DFT results

The (1 1 0) facet of ordered Ge0.25Si0.75 in Cmcm (H-terminated 19.0 Å slab) was studied in PBEsol, where its electron affinity equals 3.94 eV.
Within PBEsol, neutral Ge on the Hf site in scheelite hafnium germanate (24-atom supercell, referenced to the pure elements) (remark: doubtful) is found to have a formation energy of 8.02 eV.
Within PET-OMat-S (machine-learned potential), Y2Sc2AlPN4 in Imm2 is found to have a volume of 14.8 Å³/atom.
A sheet of InSbTe3 in R3m (1 layer) was studied in PBE+D3(BJ), where its cleavage energy equals 0.47 J/m2.
Within PBE+D3, an atomically thin sheet of ordered GaTe0.5S0.5 (remark: doubtful) is found to have an electron affinity of 4.51 eV.
Within PBE, MoSiO4 in Cmmm is found to have a lowest optical phonon at the zone centre (negative if imaginary) of 138.0 cm⁻¹.
Within PBEsol, the (1 0 0) facet of VWN2 in Imm2 (film thickness 8.4 Å) is found to have a work function of 4.51 eV.
Within r2SCAN, a neutral Co vacancy defect (next to 1 Hf, 4 Sb and 3 Ti) in HfTiCo2Sb2 in R3m (24-atom supercell, referenced to the pure elements) (remark: doubtful: it includes the strain energy of another functional's geometry) is found to have a formation energy of 2.07 eV.
Within vdW-DF-cx, Cs2HgCl4 (cesium tetrachloromercurate) in P21 (remark: doubtful: it includes the strain energy of another functional's geometry) is found to have a formation energy of -1.57 eV/atom.
The (0001) facet of C40 niobium disilicide (film thickness 4.4 Å) was studied in LDA, where its density of states within about 0.2 eV of the Fermi level equals 0.765 states/eV per atom.
Within r2SCAN, ordered W0.5Mo0.5B2 in R3m is found to have a density of states within about 0.4 eV of the Fermi level of 0.264 states/eV per atom.
Within PBEsol, the (1 1 0) facet of chalcopyrite zinc tin arsenide (film thickness 4.1 Å) is found to have an electron affinity of 4.27 eV.
Within PBE, the (0 0 1) facet of MoGe in P213 (film thickness 4.9 Å) is found to have a work function of 4.38 eV.
The (0001) facet of 4H-germanium (H-terminated 13.1 Å slab) was studied in PBEsol, where its ionization potential equals 4.32 eV.
Within LDA, the (11-20) facet of KCaCO3F in P-6m2 (film thickness 5.2 Å) (remark: doubtful: it includes the strain energy of another functional's geometry) is found to have a surface energy of 0.63 J/m2.
Within PBE, the (11-20) facet of ordered Ta0.5Nb0.5C in P-6m2 (film thickness 3.7 Å) (remark: doubtful: the k-mesh, or the interpolation on it, may be too coarse) is found to have a work function of 3.97 eV.
Within MACE-MPA-0 (machine-learned potential), Na2Ga2Si3GeO12 in P1 is found to have a volume of 11.2 Å³/atom.
Within HSEsol, the (0 0 1) facet of Cu2GaAlO4 in Pnnm (film thickness 4.4 Å) is found to have an ionization potential of 5.57 eV.
Within AM05, Te substituting for Br in rock-salt NaBr in Fm-3m (1 in 16) is found to have a net spin moment of the cell of 1 μB and a largest spin moment on one atom of 0.403 μB.
Within PBE, CoNiSi2 in Pmm2 is found to have a formation energy of -0.46 eV/atom.
The (1 0 0) facet of TiPdSi2 in Pmn21 (film thickness 7.8 Å) was studied in PBEsol, where its density of states within about 0.2 eV of the Fermi level equals 0.470 states/eV per atom.
The (11-20) facet of BaSi2 (barium disilicide) in P6/mmm (film thickness 8.2 Å) was studied in r2SCAN+SOC (remark: doubtful), where its density of states within about 0.2 eV of the Fermi level equals 0.357 states/eV per atom.
The (1 0 0) facet of TiVCo2Si2 in Pmn21 (film thickness 5.4 Å) was studied in LDA (remark: doubtful: it includes the strain energy of another functional's geometry), where its surface energy equals 3.20 J/m2.
Within PBEsol, a Zr dopant on a Nb site in NbCo2Ni in P4/mmm (25% Zr doping) is found to have a lattice constant a of 3.654 Å, a lattice constant c of 3.545 Å, a mean distance from the doped site to its 12 nearest neighbours of 2.589 Å and a change in volume per atom of 1.683 %.